First-principles data

Within DFT (r2SCAN), Sc on Hf's site next to Si on Hf's site in HfO2 (Pca21) (in its lowest form at each charge) (remark: not checked against measurements) is found to have a (-1/-2) charge transition level above the VBM of 4.17 eV, a pressure coefficient of the energy separation from the VBM up to the (-1/-2) level of 40 meV/GPa and a pressure coefficient of the (-1/-2) transition level relative to the conduction band, as depth below the CBM of -29 meV/GPa.

A sodium substitutional on zinc (NaZn) in cubic zinc monosulfide was studied in hybrid DFT (HSE06) (remark: may be too deep; may be too shallow; the host's gap may be too narrow; not checked against measurements), where its (0/-1) charge transition level above the VBM equals 0.36 eV and its (0/-1) charge transition level below the CBM equals 3.02 eV. In experiments on ZnS (phase not stated), the defect level above the valence band is 190 meV (for Na, acceptor).

Within DD-RSH-CAM, the argon interstitial (Ar_i) in α-molybdic anhydride (remark: a lower state may be missing; the carriers may be the host's own; a charge may not be stable; the guest may have taken a host atom's site; this method missed its lab check) is found to have a (0/-1) charge transition level above the VBM of 3.69 eV and a (0/-1) charge transition level below the CBM of 0.97 eV.

A vacancy of Ge next to interstitial H in zinc-blende SiGe (F-43m) (an ordered alloy, net spin 0 μB at charge -1 and 1 μB at charge -2) was studied in DD-r2SCAN (remark: the same atoms are lower as another defect; the spin is unsure), where its (-1/-2) charge transition level above the VBM equals 0.93 eV and its (-1/-2) charge transition level below the CBM equals 0.17 eV.

Re on Zr's site in HfZrO4 (P21) (an ordered alloy) was studied in DD-RSH-CAM (remark: spin-orbit coupling matters here, and is left out; less sure for a partly filled d or f shell), where its (+1/0) charge transition level above the VBM equals 3.37 eV, its (+1/0) charge transition level below the CBM equals 3.35 eV, its (0/-1) charge transition level above the VBM equals 5.14 eV, its (0/-1) charge transition level below the CBM equals 1.58 eV, its (-1/-4) charge transition level above the VBM equals 5.62 eV and its (-1/-4) charge transition level below the CBM equals 1.10 eV.

substitutional Co on the Pd site in a freestanding pentagonal PdS2 monolayer was studied in dielectric-dependent range-separated hybrid r2SCAN (remark: a charge is only barely stable; such values missed their lab check), where its (+1/0) charge transition level above the VBM equals 0.07 eV, its (+1/0) charge transition level below the CBM equals 2.69 eV, its defect level ε(+1/0) with respect to the vacuum level equals -6.46 eV, its (0/-1) charge transition level above the VBM equals 2.65 eV, its (0/-1) charge transition level below the CBM equals 0.10 eV and its defect level ε(0/-1) with respect to the vacuum level equals -3.88 eV.

A lead substitutional on cadmium (PbCd) in ordered Mg0.75Cd0.25Te (P-43m, cubic) (atomically ordered alloy) was studied in hybrid DFT (HSE06) (remark: spin-orbit coupling matters here, and is left out; a charge may not be stable; the host's gap may be too narrow), where its (+2/+1) charge transition level above the VBM equals 0.24 eV and its (+2/+1) charge transition level below the CBM equals 2.51 eV.

Within hybrid DFT (HSE06), a sodium substitutional on aluminum (NaAl) in ordered Ga0.125Al0.875N (Cm, monoclinic) (ordered alloy, Wyckoff position 2a, coordinated by 4 N at an average distance of 1.90 Å) (remark: the host's gap may be too narrow) is found to have a (+1/0) charge transition level above the VBM of 0.82 eV, a (+1/0) charge transition level below the CBM of 4.41 eV, a (0/-1) charge transition level above the VBM of 1.29 eV and a (0/-1) charge transition level below the CBM of 3.94 eV.

A ruthenium substitutional on aluminum (RuAl) in ordered AlSb0.5As0.5 (P-4m2, tetragonal) (atomically ordered alloy) was studied in G0W0@r2SCAN + r2SCAN+rVV10 relaxation energies (remark: spin-orbit coupling matters here, and is left out; less sure for a partly filled d or f shell; not converged with the cell's size; not checked against measurements), where its (+1/0) charge transition level above the VBM equals 0.65 eV and its (0/-1) charge transition level above the VBM equals 1.29 eV.

Within hybrid DFT (HSE06), a phosphorus–vacancy defect pair (PSi–VSi) in 4H-carborundum (ground-state structure at each charge state q) (remark: not checked against measurements) is found to have a (-1/-2) charge transition level above the VBM of 2.36 eV, a pressure coefficient of the energy separation from the VBM up to the (-1/-2) level of 7 meV/GPa and a pressure coefficient of the (-1/-2) transition level relative to the conduction band, as depth below the CBM of -5 meV/GPa.

A carbon substitutional on selenium (CSe) in orthorhombic diantimony triselenide (substitutional on Wyckoff letter c (multiplicity 4), antimony coordination number 3, mean neighbour distance 2.87 Å) was studied in G0W0@r2SCAN + r2SCAN+rVV10 relaxation energies (remark: not converged with the cell's size; not checked against measurements), where its (+4/+2) charge transition level above the VBM equals 0.39 eV.

Within DFT (r2SCAN), a zinc–cobalt defect pair (Zn_Si–Co_i) in diamond cubic elemental silicon (ground-state structure at each charge state q) (remark: the spin is unsure; one charge would lose its carrier to a band) is found to have a (+1/0) charge transition level above the VBM of -0.04 eV, a pressure coefficient of the energy separation from the VBM up to the (+1/0) level of -3 meV/GPa and a pressure coefficient of the (+1/0) transition level relative to the conduction band, as depth below the CBM of -14 meV/GPa.

Within DD-RSH-CAM + a hydrogenic model with r2SCAN's band mass, a germanium substitutional on bismuth (GeBi) in BiSbTe3 (P2/m, monoclinic) (atomically ordered alloy) (remark: an unsure finite-size correction; spin-orbit coupling matters here, and is left out; this method missed its lab check) is found to have a (0/-1) charge transition level above the VBM of 0.00 eV and a (0/-1) charge transition level below the CBM of 0.47 eV.

Within DD-RSH-CAM, interstitial Ag in FeSi-type RuSi (P213) (remark: an unsure finite-size correction; a lower state may be missing; the guest may have taken a host atom's site; spin-orbit coupling matters here, and is left out; less sure for a partly filled d or f shell; a charge may not be stable; this method missed its lab check) is found to have a (+1/0) charge transition level above the VBM of 0.27 eV and a (+1/0) charge transition level below the CBM of 0.20 eV.

A bismuth substitutional on gallium (BiGa) in ordered Ga0.875Al0.125As (F-43m, cubic) (ordered alloy, Wyckoff position 4a, coordinated by 4 As at an average distance of 2.46 Å) was studied in G0W0@r2SCAN + r2SCAN relaxation energies (remark: spin-orbit coupling matters here, and is left out; a charge may not be stable; not converged with the cell's size; not checked against measurements), where its (+2/+1) charge transition level above the VBM equals 0.40 eV.

The iron interstitial (Fe_i) in luzonite-type Ga0.75Al0.25As (atomically ordered alloy) was studied in r2SCAN with HSE06 band edges (remark: a lower state may be missing; less sure for a partly filled d or f shell; a charge may not be stable), where its (+2/+1) charge transition level above the VBM equals 0.13 eV and its (+2/+1) charge transition level below the CBM equals 1.54 eV.

Within hybrid DFT (HSE06), a gold substitutional on titanium (AuTi) in tetragonal lead(II) titanate (remark: spin-orbit coupling matters here, and is left out; less sure for a partly filled d or f shell; a charge may not be stable; the host's gap is unsure) is found to have a (+1/0) charge transition level above the VBM of 0.23 eV, a (+1/0) charge transition level below the CBM of 2.88 eV, a (0/-1) charge transition level above the VBM of 0.29 eV and a (0/-1) charge transition level below the CBM of 2.83 eV.

Within hybrid DFT (HSE06), Cd on Ti's site in tetragonal SrTiO3 (I4/mcm) (net spin 0 μB at charge 0 and 1 μB at charge -1) (remark: one charge is never the lowest (negative U); depends on the cell's size; may include a distortion of the host itself) is found to have a (0/-1) charge transition level above the VBM of 1.27 eV and a (0/-1) charge transition level below the CBM of 2.08 eV.

Within r2SCAN+rVV10+SOC, substitutional P on the O site in freestanding BiOCl monolayer (remark: such values missed their lab check) is found to have a (+2/+1) charge transition level above the VBM of 1.59 eV, a (+2/+1) charge transition level below the CBM of 1.25 eV, a defect level ε(+2/+1) with respect to the vacuum level of -6.14 eV, a (-1/-2) charge transition level above the VBM of 3.31 eV, a (-1/-2) charge transition level below the CBM of -0.47 eV and a defect level ε(-1/-2) with respect to the vacuum level of -4.42 eV.

Within hybrid DFT (HSE06), a calcium–hydrogen defect pair (Ca_Ga–H_i) in hexagonal gallium mononitride (ground-state structure at each charge state q) (remark: not checked against measurements) is found to have a (+1/0) charge transition level above the VBM of 0.06 eV, a pressure coefficient of the energy separation from the VBM up to the (+1/0) level of -6 meV/GPa and a pressure coefficient of the (+1/0) transition level relative to the conduction band, as depth below the CBM of 44 meV/GPa.

The iron interstitial (Fe_i) in ordered AlSb0.75As0.25 (P-43m, cubic) (atomically ordered alloy) was studied in hybrid DFT (HSE06) (remark: a lower state may be missing; spin-orbit coupling matters here, and is left out; a less sure level; may be too deep; less sure for a partly filled d or f shell; this method missed its lab check), where its (+1/0) charge transition level above the VBM equals 1.38 eV and its (+1/0) charge transition level below the CBM equals 0.05 eV.

I on Te's site in 2H-MoTe2 (P63/mmc) was studied in r2SCAN+rVV10 with HSE06 band edges (remark: this method missed its lab check), where its (+1/0) charge transition level above the VBM equals 1.01 eV and its (+1/0) charge transition level below the CBM equals 0.18 eV.

Within HSE06 on r2SCAN geometries, one extra Co atom in phosphosilicate glass whose P:Si atomic ratio is 1:8 (average of the lowest-energy sites of the cells) (remark: not checked against measurements; the glass is a bond-switching model) is found to have a (+2/+1) charge transition level above the VBM of 3.10 eV, a (+1/0) charge transition level above the VBM of 4.20 eV and a (0/-1) charge transition level above the VBM of 5.49 eV.

A nitrogen–sulfur defect pair (NO–SO) in wurtzite zinc monoxide (ground-state structure at each charge state q) was studied in DFT (r2SCAN) (remark: its two charges lie on unlike sites or axes; one charge would lose its carrier to a band; not checked against measurements), where its (+1/0) charge transition level above the VBM equals -0.20 eV, its pressure coefficient of the energy separation from the VBM up to the (+1/0) level equals -15 meV/GPa and its pressure coefficient of the (+1/0) transition level relative to the conduction band, as depth below the CBM equals 25 meV/GPa.